Calculated properties

At the r2SCAN+D3(BJ) level, ZrSnPt3Se10 (space group P3m1) shows an E_form of -0.67 eV per atom.